Simulation summary

| compound | system | functional | remark | result |
|---|---|---|---|---|
| (101) surface of α-cristobalite SiO<sub>2</sub> with a single-silanol density of 4.9 nm⁻² | Hf atom (in C8H13HfO; bonded to O and 6 C, and to O of the surface) of the adsorbed product of the step O-H* + Hf(MeCp)2Me(OMe) → O-Hf(MeCp)Me(OMe)* + MeCpH, at a coverage of 0.61/nm² | r2SCAN+rVV10 | the product may have lower forms | bond length Hf-O 1.94 Å; shortest bond length Hf-C 2.21 Å; longest bond length Hf-C 2.52 Å; bond length Hf-O (to the surface) 1.95 Å; height above the adsorbate-free surface's top heavy atom 1.6 Å |
| HfO<sub>2</sub>(-111) (monoclinic, hydroxylated, 2.3 terminal OH nm⁻² + 2.3 bridging OH nm⁻²) | Hf atom (in Br2HHfO; bonded to O and 2 Br, and to 3 O of the surface) of the adsorbed product of the step O-HfBr3* + H2O → O-HfBr2(OH)* + HBr (earlier: HfBr4 binds at O-H and loses Br as HBr), at a coverage of 0.76/nm² | r2SCAN+rVV10 | the product may have lower forms | bond length Hf-O 1.91 Å; shortest bond length Hf-Br 2.74 Å; longest bond length Hf-Br 2.90 Å; shortest bond length Hf-O (to the surface) 2.00 Å; longest bond length Hf-O (to the surface) 2.16 Å; height above the adsorbate-free surface's top heavy atom 0.6 Å |